First-principles data

Q: What does rev-vdW-DF2 give for F in place of one Ti atom in the top plane of the Si/Ti-terminated C54-TiSi2(131) surface (lattice parameters a < b < c, F moves off the lattice site on relaxation) (remark: metastable, as the impurity lies lower away from the site)?
A: The height of F relative to the top atomic plane of the clean surface is 1.06 angstrom, the F displacement from the ideal lattice site is 2.06 angstrom, the shortest F–Si distance is 1.68 angstrom, the Bader charge on F is -0.87 e and the maximum host-atom displacement is 0.32 angstrom.

Task: estimate the rev-vdW-DF2 result for the F in-diffusion saddle point at the (111)-oriented Cu surface (2.0 × 10¹⁴ F atoms/cm², between the preferred adsorption site and the preferred site up to 2.15 Å below the surface).
Answer: height of F relative to the top atomic plane of the clean surface -0.81 angstrom, shortest F–Cu distance 2.04 angstrom and Bader charge on F -0.74 e

Task: estimate the rev-vdW-DF2 result for the F in-diffusion saddle point at the (110)-oriented Mo surface (1.8 F atoms/nm², between its most stable site on the surface and that 2.15 to 4.3 Å deep).
Answer: height of F relative to the top atomic plane of the clean surface -1.95 angstrom, shortest F–Mo distance 1.98 angstrom and Bader charge on F -0.81 e

Task: estimate the rev-vdW-DF2 result for a single fluorine solute atom on a substitutional site 4.6 Å below the (10-10) surface of ruthenium.
Answer: height of F relative to the top atomic plane of the clean surface -4.35 angstrom, F displacement from the ideal lattice site 0.63 angstrom, shortest F–Ru distance 2.22 angstrom, Bader charge on F -0.69 e and maximum host-atom displacement 0.09 angstrom

Task: estimate the rev-vdW-DF2 result for the TS for inward diffusion of F at Si-terminated TaSi2(10-12) (1.0 × 10¹⁴ F atoms/cm², between the preferred adsorption site and the preferred site up to 2.15 Å below the surface).
Answer: height of F relative to the top atomic plane of the clean surface -1.40 angstrom, shortest F–Si distance 1.75 angstrom, shortest F–Ta distance 2.14 angstrom and Bader charge on F -0.93 e

Q: What does rev-vdW-DF2 give for the surface-bound F atom on the Si-terminated NiSi2(111) slab (most favorable site, 2.0 F atoms nm⁻²)?
A: The height of F relative to the top atomic plane of the clean surface is 1.67 angstrom, the shortest F–Si distance is 1.63 angstrom and the Bader charge on F is -0.84 e.

Q: What does rev-vdW-DF2 give for a single fluorine solute atom on a substitutional site 2.2 Å below the (111) surface of rhodium?
A: The height of F relative to the top atomic plane of the clean surface is -2.72 angstrom, the F displacement from the ideal lattice site is 0.56 angstrom, the shortest F–Rh distance is 2.30 angstrom, the Bader charge on F is -0.66 e and the maximum host-atom displacement is 0.10 angstrom.

Q: What does rev-vdW-DF2 give for the F_Ir defect 0.3 Å beneath the Al/Ir-terminated (110) surface of IrAl (F moves off-site on relaxation)?
A: The height of F relative to the top atomic plane of the clean surface is 1.09 angstrom, the F displacement from the ideal lattice site is 2.06 angstrom, the shortest F–Al distance is 1.89 angstrom, the Bader charge on F is -0.95 e and the maximum host-atom displacement is 0.17 angstrom.

Q: What does rev-vdW-DF2 give for substitutional F at a top-layer Ni site of the Ni-terminated δ-Ni2Si(100) surface (shortest axis b, longest axis c, fluorine relaxes out of the lattice site)?
A: The height of F relative to the top atomic plane of the clean surface is 1.02 angstrom, the F displacement from the ideal lattice site is 2.17 angstrom, the shortest F–Si distance is 1.64 angstrom, the Bader charge on F is -0.84 e and the maximum host-atom displacement is 0.24 angstrom.

Task: estimate the rev-vdW-DF2 result for the F_Co defect 2.1 Å beneath the Al/Co-terminated (110) surface of CoAl (F moves off-site on relaxation) (remark: metastable, as the impurity lies over 1 eV lower away from the site).
Answer: height of F relative to the top atomic plane of the clean surface -1.91 angstrom, F displacement from the ideal lattice site 0.88 angstrom, shortest F–Al distance 2.09 angstrom, shortest F–Co distance 2.12 angstrom, Bader charge on F -1.00 e and maximum host-atom displacement 0.21 angstrom

Task: estimate the rev-vdW-DF2 result for F in place of one Si atom 2.5 Å below the Si-terminated tetragonal MoSi2(112) surface.
Answer: height of F relative to the top atomic plane of the clean surface -2.87 angstrom, F displacement from the ideal lattice site 0.55 angstrom, shortest F–Mo distance 2.15 angstrom, shortest F–Si distance 2.45 angstrom, Bader charge on F -0.76 e and maximum host-atom displacement 0.52 angstrom

Q: What does rev-vdW-DF2 give for F in place of one W atom 3.1 Å below the Si-terminated tetragonal WSi2(112) surface (F relaxes off the site)?
A: The height of F relative to the top atomic plane of the clean surface is -2.65 angstrom, the F displacement from the ideal lattice site is 1.25 angstrom, the shortest F–Si distance is 1.82 angstrom, the Bader charge on F is -0.95 e and the maximum host-atom displacement is 0.33 angstrom.

Task: estimate the rev-vdW-DF2 result for F at a subsurface interstitial site of the Ni/Si-terminated NiSi(111) surface (axes b < a < c, 1.3 F atoms/nm², most stable site 2.15 to 4.3 Å deep) (remark: a host atom moved far off its site).
Answer: height of F relative to the top atomic plane of the clean surface -2.42 angstrom, shortest F–Si distance 1.78 angstrom and Bader charge on F -0.98 e

Q: What does rev-vdW-DF2 give for a single fluorine solute atom on a substitutional site 2.3 Å below the (111) surface of palladium?
A: The height of F relative to the top atomic plane of the clean surface is -2.47 angstrom, the F displacement from the ideal lattice site is 0.21 angstrom, the shortest F–Pd distance is 2.59 angstrom, the Bader charge on F is -0.65 e and the maximum host-atom displacement is 0.09 angstrom.